formula & case & theory & remark & total EI cross section (10 eV) [Å²] & total EI cross section (12 eV) [Å²] & total EI cross section (15 eV) [Å²] & total EI cross section (20 eV) [Å²] & total EI cross section (30 eV) [Å²] & total EI cross section (50 eV) [Å²] \\
\hline
gaseous SiH2Cl & name: chlorosilyl radical & binary-encounter-Bethe (BEB) theory on G0W0 levels//ωB97X-D3(BJ) & not checked against measurements & 0.118 & 0.372 & 1.38 & 3.38 & 5.94 & 7.62 \\
gaseous AlCl2(hmds) & name: (bis(trimethylsilyl)amido)dichloroaluminium & binary-encounter-Bethe (BEB) theory on G0W0 levels//ωB97X-D3(BJ) & not checked against measurements & 0.0697 & 0.762 & 4.67 & 13.9 & 26.2 & 35.6 \\
gaseous RuI2(CO)4 & name: tetracarbonyldiiodoruthenium & binary-encounter-Bethe (BEB) theory on G0W0 levels//ωB97X-D3(BJ) & not checked against measurements & 1.10 & 3.49 & 7.21 & 12.6 & 20.8 & 26.9 \\